{"compound": "hexagonal gallium nitride", "system": "Fe_Ga-Sc_Ga complex, charge 0, spin 5/2, about C1 symmetry, nucleus: Ga with 4 N at 1.94 to 1.95 Å, 3.16 Å from the atom with the most spin, mean of 2 alike", "method": "PBEsol on HSE06 geometries", "remark": "the isotropic part lacks core polarization", "A_iso(⁶⁹Ga) [MHz]": 10.2, "b(⁶⁹Ga) (axial hf term, A∥ = a + 2b) [MHz]": 1.17}
{"compound": "beta-gallium oxide", "space_group": "C2/m", "system": "N_O-Li_i complex, charge +1, spin 1/2, on the O site with 3 Ga at a mean 1.87 Å, about C1 symmetry, nucleus: Ga with 4 O at 1.82 to 1.88 Å, 3.41 Å from the atom with the most spin", "method": "DD-PBE0 on HSE06 geometries", "remark": "the isotropic part lacks core polarization", "A_iso(⁶⁹Ga) [MHz]": -6.22, "b(⁶⁹Ga) (axial hf term, A∥ = a + 2b) [MHz]": 0.38}